Calculated properties

## Ba$_4$SiP$_4$ (#218), T = 300 K
r2SCAN+rVV10 results
wavenumber below which vibrational modes carry 50% of the heat current: 29 cm⁻¹
wavenumber below which vibrational modes carry 90% of the heat current: 47 cm⁻¹

## half-Heusler TiCoAs (F-43m), at 300 K
r2SCAN results
cubic force at classical thermal amplitudes (% of harmonic): 12
percentage contribution of four-phonon processes to the scattering of heat-carrying phonons: 6
Wigner coherence term as a percentage of total κ$_L$: 0.00

## Ag$_3$NaO$_2$ (#72)
r2SCAN results
computed direct gap E$_g$^dir: 0.94 eV

## SnBaN$_2$ (#122)
r2SCAN results
largest longitudinal piezoelectric stress constant: 0.97 C m⁻²
effective d$_{33}$ along the optimum direction: 23.6 pC/N
largest shear piezoelectric modulus d: 105 pC/N
magnitude of the hydrostatic piezoelectric strain constant: 0.0 pC/N
largest longitudinal piezoelectric voltage constant: 112 mV m/N
square of the maximum thickness-mode electromechanical coupling factor: 4.2 %

## rhombohedral barium bismuthate
r2SCAN+SOC results
remark: The undoped crystal's own electrons and holes change the coefficient by 10 μV/K or more up to 10¹⁸ per cm³ at 300 K, up to 10²⁰ at 600 K and up to 10²⁰ at 900 K, and the second set's often at heavier doping and lower temperature too. Those values, of which some even have their sign reversed, hang on the gap, and on giving electrons and holes the same relaxation time. r2SCAN usually makes a gap too narrow. HSE06 gives these bands a gap of 0.67 eV
intrinsic carrier density at 300 K: 1.8e+17 cm⁻³
intrinsic carrier density at 600 K: 7.5e+18 cm⁻³
intrinsic carrier density at 900 K: 3.1e+19 cm⁻³

## VMgBiO$_5$ (#14), T = 300 K
r2SCAN results
heat-carrier mean free path (median): 50 nm
median v$_g$ (heat carriers): 2.5 km s⁻¹
median phonon scattering time for heat-carrying modes: 18 ps

## Cs3As2Cl9 (P-3m1)
r2SCAN+rVV10 results
vibrational free energy at 50 K: 22 meV per atom
vibrational free energy at 100 K: 15 meV per atom
vibrational free energy at 200 K: -13 meV per atom
vibrational free energy at 298 K: -51 meV per atom
vibrational free energy at 600 K: -214 meV per atom
vibrational free energy at 1000 K: -490 meV per atom

## rhombohedral YOF (R-3m)
HSE06 results
high-frequency dielectric constant: 3.09
refractive index: 1.76
birefringence: 0.057
reflectance in the transparent region below the gap: 0.076
electronic contribution to the polarizability: 3.86 Å³ per formula unit
experiment: YOF (orthorhombic): refractive index = 1.76 (at 589 nm)

## Li$_2$C$_2$N$_8$·2H$_2$O (#2)
r2SCAN+rVV10 and r2SCAN results
vibrational frequency with the highest IR intensity: 3196 cm⁻¹
maximum IR mode intensity: 7556 km/mol
infrared intensity sum: 12772 km/mol
highest longitudinal-optic (LO) polar mode frequency: 3325 cm⁻¹

## Fe$_2$SrO$_4$ (#14)
r2SCAN+U results
net magnetic moment μ: 0.0 Bohr magnetons per atom

## BeGeAsP (#24)
r2SCAN results
dimensionless Fröhlich hole–LO-phonon coupling strength: 0.10
Frohlich parameter (electron): 0.11

## TiFe$_3$Bi$_3$SrO$_{12}$ (#146)
HSE06 results
high-frequency dielectric constant: 5.84
refractive index: 2.42
birefringence: 0.128
reflectance in the transparent region below the gap: 0.172
electronic contribution to the polarizability: 36.6 Å³ per formula unit

## AlIn$_3$O$_6$ (#148)
r2SCAN results
hole effective mass in the Fröhlich model: 4.9 m0
Fröhlich effective mass for electrons: 0.25 m0

## NiZnO$_2$ (#166)
r2SCAN+U and HSE06 results
high-frequency dielectric constant: 4.67
ε$_{ionic}$: 12.1
refractive index: 2.16
birefringence: 0.009
reflectance in the transparent region below the gap: 0.135
electronic contribution to the polarizability: 4.97 Å³ per formula unit

## hexagonal samarium trihydride (#165), electron transport
HSE06 results
Seebeck coefficient S at T = 900 K and doping concentration 1e+18 cm⁻³: -51 μV K⁻¹
Seebeck coefficient S at T = 900 K and doping concentration 1e+19 cm⁻³: -290 μV K⁻¹
Seebeck coefficient S at T = 900 K and doping concentration 1e+20 cm⁻³: -150 μV K⁻¹

## MoTmO$_4$Cl (#12), holes
r2SCAN+SOC results
Seebeck coefficient S at T = 900 K and doping concentration 1e+18 cm⁻³: 765 μV K⁻¹
Seebeck coefficient S at T = 900 K and doping concentration 1e+19 cm⁻³: 567 μV K⁻¹
Seebeck coefficient S at T = 900 K and doping concentration 1e+20 cm⁻³: 368 μV K⁻¹
Seebeck coefficient S at T = 900 K and doping concentration 1e+21 cm⁻³: 161 μV K⁻¹